Computed values

Q: What does DFT (PBEsol) give for In2ScSbSe3Te3 (No. 44)?
A: The density ρ is 6.204 g/cc, the average nearest-neighbor distance ⟨d_NN⟩ is 2.832 Å, the lattice constant a is 4.042 Å, the cell parameter along the b axis is 5.873 Å, the lattice parameter c is 22.91 Å and the Sb–neighbour distance averaged over the 6 closest atoms is 3.013 Å.

Task: estimate the DFT (PBEsol) result for BaSrCd4P4 (No. 12).
Answer: density ρ 5.539 g/cc, average nearest-neighbor distance ⟨d_NN⟩ 2.722 Å, lattice constant a 16.48 Å, cell parameter along the b axis 4.344 Å, lattice parameter c 7.514 Å and β (conventional cell) 117.1 degrees

Task: estimate the DFT (PBEsol) result for CoIr (No. 123).
Answer: density ρ 17.15 g/cc, average nearest-neighbor distance ⟨d_NN⟩ 2.564 Å, Ir–neighbour distance averaged over the 12 closest atoms 2.582 Å and Co–neighbour distance averaged over the 12 closest atoms 2.582 Å

Q: What does DFT (PBEsol) give for LuInAl2O6 (No. 146)?
A: The density ρ is 7.215 g/cc, the average nearest-neighbor distance ⟨d_NN⟩ is 1.934 Å, the lattice constant a is 5.170 Å, the lattice parameter c is 13.12 Å and the In–neighbour distance averaged over the 6 closest atoms is 2.208 Å.

Q: What does DFT (PBEsol) give for CrFeNi4S8 (No. 216)?
A: The density ρ is 4.932 g/cc, the average nearest-neighbor distance ⟨d_NN⟩ is 2.153 Å, the lattice constant a is 9.309 Å, the Fe–neighbour distance averaged over the 4 closest atoms is 2.101 Å and the Cr–neighbour distance averaged over the 4 closest atoms is 2.106 Å.

Task: estimate the DFT (PBEsol) result for Ca4In4SbAs3 (No. 160).
Answer: density ρ 4.841 g/cc, average nearest-neighbor distance ⟨d_NN⟩ 2.856 Å, lattice constant a 8.370 Å, lattice parameter c 16.39 Å, Sb–neighbour distance averaged over the 7 closest atoms 3.078 Å and As–neighbour distance averaged over the 7 closest atoms 3.001 Å

Q: What does DFT (PBE) give for Si2SnGe (P4/mmm)?
A: The density ρ is 5.019 g/cc, the average nearest-neighbor distance ⟨d_NN⟩ is 2.723 Å, the Sn–neighbour distance averaged over the 6 closest atoms is 2.736 Å and the Ge–neighbour distance averaged over the 6 closest atoms is 2.736 Å.

Task: estimate the DFT (PBE) result for Hg2Mg5ZnS4Se4 (No. 1).
Answer: density ρ 4.221 g/cc, average nearest-neighbor distance ⟨d_NN⟩ 2.486 Å, lattice constant a 7.200 Å, cell parameter along the b axis 8.305 Å, lattice parameter c 8.305 Å and Zn–neighbour distance averaged over the 4 closest atoms 2.436 Å

Task: estimate the DFT (PBE) result for Y4NiPt3Sb4 (P-43m).
Answer: density ρ 8.740 g/cc, average nearest-neighbor distance ⟨d_NN⟩ 2.810 Å, lattice constant a 6.561 Å, Ni–neighbour distance averaged over the 8 closest atoms 2.795 Å and Pt–neighbour distance averaged over the 8 closest atoms 2.857 Å

Q: What does DFT (PBE) give for Ta4Co8Al3Ag (No. 139)?
A: The density ρ is 10.77 g/cc, the average nearest-neighbor distance ⟨d_NN⟩ is 2.517 Å, the lattice constant a is 8.347 Å, the lattice parameter c is 6.126 Å, the Ag–neighbour distance averaged over the 12 closest atoms is 2.767 Å and the Al–neighbour distance averaged over the 12 closest atoms is 2.692 Å.

Q: What does DFT-LDA give for PdCoIr2Si8 (No. 65)?
A: The density ρ is 7.457 g/cc, the average nearest-neighbor distance ⟨d_NN⟩ is 2.343 Å, the lattice constant a is 7.918 Å, the cell parameter along the b axis is 11.13 Å, the lattice parameter c is 3.912 Å and the Co–neighbour distance averaged over the 8 closest atoms is 2.313 Å.

Q: What does DFT (PBE) give for Ba4Zr2SnPbO12 (No. 139)?
A: The density ρ is 6.763 g/cc, the average nearest-neighbor distance ⟨d_NN⟩ is 2.280 Å, the lattice constant a is 6.024 Å, the lattice parameter c is 16.91 Å, the Pb–neighbour distance averaged over the 6 closest atoms is 2.176 Å and the Sn–neighbour distance averaged over the 6 closest atoms is 2.086 Å.

Q: What does DFT (PBEsol) give for CsRb3Au7Sn2 (No. 160)?
A: The density ρ is 8.545 g/cc, the average nearest-neighbor distance ⟨d_NN⟩ is 2.924 Å, the lattice constant a is 6.829 Å, the lattice parameter c is 28.95 Å, the Cs–neighbour distance averaged over the 17 closest atoms is 3.870 Å and the Rb–neighbour distance averaged over the 17 closest atoms is 3.917 Å.

Q: What does DFT (PBE) give for Zr3RuW2Si3 (No. 38)?
A: The density ρ is 9.209 g/cc, the average nearest-neighbor distance ⟨d_NN⟩ is 2.607 Å, the lattice constant a is 3.495 Å, the cell parameter along the b axis is 12.20 Å, the lattice parameter c is 6.996 Å and the Ru–neighbour distance averaged over the 12 closest atoms is 2.877 Å.

Task: estimate the r2SCAN meta-GGA result for CsK3Ag4Ti2Te8 (No. 38).
Answer: density ρ 4.843 g/cc, average nearest-neighbor distance ⟨d_NN⟩ 2.926 Å, lattice constant a 14.86 Å, cell parameter along the b axis 9.113 Å, lattice parameter c 9.104 Å and Cs–neighbour distance averaged over the 18 closest atoms 4.224 Å

Q: What does DFT (PBEsol) give for Ni4Bi3AsP4 (No. 1)?
A: The density ρ is 8.693 g/cc, the average nearest-neighbor distance ⟨d_NN⟩ is 2.350 Å, the lattice constant a is 5.812 Å, the cell parameter along the b axis is 5.880 Å, the lattice parameter c is 5.935 Å and the As–neighbour distance averaged over the 4 closest atoms is 2.505 Å.

Task: estimate the DFT (PBE) result for Al6PAs2Sb3 (Pm).
Answer: density ρ 3.741 g/cc, average nearest-neighbor distance ⟨d_NN⟩ 2.511 Å, lattice constant a 5.919 Å, cell parameter along the b axis 4.202 Å, lattice parameter c 12.64 Å and β (conventional cell) 90.02 degrees

Q: What does DFT (PBEsol) give for Mg6SeS5 (No. 157)?
A: The density ρ is 2.309 g/cc, the average nearest-neighbor distance ⟨d_NN⟩ is 2.455 Å, the lattice constant a is 7.028 Å, the lattice parameter c is 6.475 Å, the Se–neighbour distance averaged over the 4 closest atoms is 2.559 Å and the S–neighbour distance averaged over the 4 closest atoms is 2.449 Å.

Q: What does DFT (PBE) give for Ge3SnSi2N8 (No. 1)?
A: The density ρ is 5.170 g/cc, the average nearest-neighbor distance ⟨d_NN⟩ is 1.802 Å, the lattice constant a is 5.929 Å, the cell parameter along the b axis is 5.947 Å, the lattice parameter c is 5.951 Å and the Si–neighbour distance averaged over the 4 closest atoms is 1.785 Å.

Task: estimate the DFT (PBEsol) result for YScGa2O6 (R3).
Answer: density ρ 5.476 g/cc, average nearest-neighbor distance ⟨d_NN⟩ 2.009 Å, lattice constant a 5.263 Å, lattice parameter c 14.01 Å, Y–neighbour distance averaged over the 6 closest atoms 2.277 Å and Sc–neighbour distance averaged over the 6 closest atoms 2.096 Å

Q: What does DFT (PBEsol) give for Mg3ZnS2Se2 (No. 42)?
A: The density ρ is 3.201 g/cc, the average nearest-neighbor distance ⟨d_NN⟩ is 2.415 Å, the lattice constant a is 8.075 Å, the cell parameter along the b axis is 8.120 Å, the lattice parameter c is 11.40 Å and the Zn–neighbour distance averaged over the 4 closest atoms is 2.395 Å.

Task: estimate the DFT (PBEsol) result for CuAu-ordered Ga2AsP.
Answer: density ρ 4.776 g/cc, average nearest-neighbor distance ⟨d_NN⟩ 2.387 Å, P–neighbour distance averaged over the 4 closest atoms 2.373 Å and As–neighbour distance averaged over the 4 closest atoms 2.431 Å

Task: estimate the DFT (PBE) result for Pb2TiSnO6 (Fm-3m).
Answer: density ρ 8.512 g/cc, average nearest-neighbor distance ⟨d_NN⟩ 2.161 Å, lattice constant a 8.084 Å and Pb–neighbour distance averaged over the 12 closest atoms 2.858 Å

Task: estimate the DFT (PBE) result for KO (potassium peroxide) (No. 189).
Answer: density ρ 2.417 g/cc, average nearest-neighbor distance ⟨d_NN⟩ 2.109 Å, lattice constant a 7.143 Å, lattice parameter c 5.141 Å and average O nearest-neighbor distance 1.539 Å
In experiments on KO (Cmce), the density is 2.4 g/cm³.